Computed values

* C8H14N4NiO8 (space group C2/c): r²SCAN+rVV10 opposite-spin valence band edge below the VBM 0.12 eV, energy of the other spin channel's band edge above the conduction band minimum 0.10 eV
* 211 MAX phase Zr2AlC: DFT (r2SCAN) unscreened free-carrier plasma energy ħω_p 3.91 eV, lowest principal unscreened plasma frequency 2.01 eV, energy of the lowest-lying plasmon 16.78 eV, solar absorptivity of the opaque material 50 %, T_vis of a 10 nm film 34 %, hyperbolic bandwidth 0.00 eV